{"formula": "PbGeSi14C4", "sg": "P1", "xc": "MS1", "remark": "doubtful: it includes the strain energy of another functional's geometry", "energy of formation [eV/atom]": 0.32}
{"formula": "Ni2BaSi", "case": "thin (100)-oriented layer, about 10 Å thick, with Ca for the outermost Ba", "xc": "HISS+SOC", "work function [eV]": 3.59}
{"formula": "tetragonal Ni4PtFeMn4", "sg": "P4mm", "xc": "r²SCAN", "density of states within about 0.2 eV of the Fermi level [states/eV per atom]": 0.469, "spin polarisation near the Fermi level [%]": -40.74, "largest spin moment on one atom [μB]": 3.834}
{"formula": "rhombohedral HgZrS2", "sg": "R-3m", "case": "neutral Hg-site vacancy, 28-atom cell, from the pure elements", "xc": "r²SCAN", "remark": "doubtful: it includes the strain energy of another functional's geometry", "defect formation energy [eV]": 0.13}